Formula  Symmetry  Theory  Energy of mixing from MoSi2 and MoGe2 in the P6222 structure [meV/atom]
Mo3Si4Ge2  C2  HISS  24.65